{"formula": "MnRb4F6", "sg": "R-3c", "xc": "r2SCAN+U", "4p-projected electron count per Rb site in the occupied bands": 6.0, "occupied Rb 4p band centre relative to the VBM [eV]": -9.91, "3d-projected electron count per Mn site in the occupied bands": 5.2, "occupied Mn 3d band centre relative to the VBM [eV]": -1.77, "2p-projected electron count per F site in the occupied bands": 5.8, "occupied F 2p band centre relative to the VBM [eV]": -3.43}
{"formula": "RbSb2Te4", "sg": "P-1", "xc": "r2SCAN+rVV10", "4p-projected electron count per Rb site in the occupied bands": 6.0, "occupied Rb 4p band centre relative to the VBM [eV]": -11.49, "5s-projected electron count per Sb site in the occupied bands": 1.9, "occupied Sb 5s band centre relative to the VBM [eV]": -8.95, "5p-projected electron count per Sb site in the occupied bands": 2.8, "5s-projected electron count per Te site in the occupied bands": 1.9}
{"formula": "Bi2Te7Cl8", "sg": "P-1", "xc": "r2SCAN+rVV10", "6s-projected electron count per Bi site in the occupied bands": 2.0, "occupied Bi 6s band centre relative to the VBM [eV]": -10.45, "6p-projected electron count per Bi site in the occupied bands": 1.8, "5s-projected electron count per Te site in the occupied bands": 1.9, "occupied Te 5s band centre relative to the VBM [eV]": -11.22, "5p-projected electron count per Te site in the occupied bands": 3.8}
{"formula": "Sn2MgCaSe4", "sg": "P2/m", "xc": "r2SCAN+rVV10", "5s-projected electron count per Sn site in the occupied bands": 1.9, "occupied Sn 5s band centre relative to the VBM [eV]": -6.19, "5p-projected electron count per Sn site in the occupied bands": 1.6, "4p-projected electron count per Se site in the occupied bands": 5.0, "occupied Se 4p band centre relative to the VBM [eV]": -3.34}
{"formula": "InCa3N3", "sg": "P63/m", "xc": "DFT (r2SCAN)", "5s-projected electron count per In site in the occupied bands": 1.0, "occupied In 5s band centre relative to the VBM [eV]": -5.90, "5p-projected electron count per In site in the occupied bands": 1.5, "occupied In 5p band centre relative to the VBM [eV]": -3.84, "2p-projected electron count per N site in the occupied bands": 4.6, "occupied N 2p band centre relative to the VBM [eV]": -1.20}
{"formula": "BiFe2OsO8", "sg": "Cmmm", "xc": "r2SCAN+U", "6s-projected electron count per Bi site in the occupied bands": 1.3, "EF-referenced center of mass of the occupied Bi 6s partial DOS [eV]": -9.49, "6p-projected electron count per Bi site in the occupied bands": 1.1, "EF-referenced center of mass of the occupied Bi 6p partial DOS [eV]": -5.61, "3d-projected electron count per Fe site in the occupied bands": 5.6, "EF-referenced center of mass of the occupied Fe 3d partial DOS [eV]": -6.77}
{"formula": "Bi4Pd15Ca", "sg": "P4/mmm", "xc": "DFT (r2SCAN)", "4d-projected electron count per Pd site in the occupied bands": 9.4, "EF-referenced center of mass of the occupied Pd 4d partial DOS [eV]": -2.81, "6s-projected electron count per Bi site in the occupied bands": 1.7, "EF-referenced center of mass of the occupied Bi 6s partial DOS [eV]": -11.49, "6p-projected electron count per Bi site in the occupied bands": 2.9, "EF-referenced center of mass of the occupied Bi 6p partial DOS [eV]": -4.75}
{"formula": "SnY2CaO6", "sg": "R-3", "xc": "DFT (r2SCAN)", "4d-projected electron count per Y site in the occupied bands": 1.2, "occupied Y 4d band centre relative to the VBM [eV]": -1.95, "5s-projected electron count per Sn site in the occupied bands": 0.7, "occupied Sn 5s band centre relative to the VBM [eV]": -6.64, "5p-projected electron count per Sn site in the occupied bands": 0.9, "occupied Sn 5p band centre relative to the VBM [eV]": -3.11}